{"formula": "aqueous cleavage of the In-O bond of In(OH)2(H2O)-OSn(OH)3 (a cluster model of an oxide of In, Ga, Zn or Sn, such as IGZO or ITO) by H2O2 (keeping its O-O bond)", "case": "explicit solvation by 3 further H2O, 1 mol dm⁻³ etchant, mechanism in which the metal first coordinates the new ligand", "xc": "PBE0-D3(BJ)/SMD//B3LYP-D4", "remark": "this method missed its lab check; the metal has fewer neighbors than in many solids, so may react far more easily than its film; the metal may hold too few waters; ωB97M-V's barriers on metals are below measured ones; forms with a further bridge, which can be much lower, were left out", "Gibbs free energy barrier at 25 °C (largest rise from the reactants or any preceding minimum) [kJ/mol]": 52.7, "log₁₀(k_TST/s⁻¹) per bond (25 °C, [etchant] = 1 M)": 3.6}